Computed values

monoclinic Cu<sub>8</sub>Ga<sub>3</sub> [#12]; r2SCAN; width of hyperbolic range 0.00 eV; mean interband ε2 from 800 to 2500 nm 16
monoclinic CuPdSe<sub>3</sub> [#11]; r2SCAN; width of hyperbolic range 0.00 eV; mean interband ε2 from 800 to 2500 nm 41
tetragonal AlRu<sub>3</sub>Si<sub>2</sub> [#123]; r2SCAN; width of hyperbolic range 0.00 eV; mean interband ε2 from 800 to 2500 nm 3.5
CaYPd4Ga2 [P-6m2]; r2SCAN; width of hyperbolic range 0.00 eV; mean interband ε2 from 800 to 2500 nm 28
rhombohedral BBa<sub>2</sub>Pt<sub>6</sub>Sn [#166]; r2SCAN; width of hyperbolic range 0.00 eV; mean interband ε2 from 800 to 2500 nm 36
tetragonal AlAuBaZn<sub>2</sub> [#107]; r2SCAN; width of hyperbolic range 0.00 eV; mean interband ε2 from 800 to 2500 nm 40
tetragonal AgAl<sub>4</sub>Ca<sub>2</sub>Zn<sub>3</sub> [#115]; r2SCAN; width of hyperbolic range 0.00 eV; mean interband ε2 from 800 to 2500 nm 22
rhombohedral BaSe<sub>8</sub>Zr<sub>4</sub> [#166]; r2SCAN+rVV10; width of hyperbolic range 0.81 eV; mean interband ε2 from 800 to 2500 nm 0.38
triclinic dinickel boride (Ni<sub>2</sub>B) [#2]; r2SCAN; width of hyperbolic range 0.00 eV; mean interband ε2 from 800 to 2500 nm 35
orthorhombic AlNbPtTi [#47]; r2SCAN; width of hyperbolic range 0.00 eV; mean interband ε2 from 800 to 2500 nm 44
orthorhombic CuLaPtY [#38]; r2SCAN; width of hyperbolic range 0.00 eV; mean interband ε2 from 800 to 2500 nm 35
hexagonal Ga<sub>4</sub>Ti<sub>5</sub> [#193]; r2SCAN; width of hyperbolic range 0.00 eV; mean interband ε2 from 800 to 2500 nm 35
tetragonal Bi<sub>4</sub>O<sub>3</sub>Sr<sub>10</sub> [#139]; r2SCAN+rVV10; width of hyperbolic range 0.00 eV; mean interband ε2 from 800 to 2500 nm 9.2
tetragonal AgAuCaSc [#99]; r2SCAN; width of hyperbolic range 0.00 eV; mean interband ε2 from 800 to 2500 nm 27
orthorhombic AlPtYZn<sub>2</sub> [#44]; r2SCAN; width of hyperbolic range 0.00 eV; mean interband ε2 from 800 to 2500 nm 38
tetragonal Ir<sub>2</sub>MgZr [#123]; r2SCAN; width of hyperbolic range 0.00 eV; mean interband ε2 from 800 to 2500 nm 35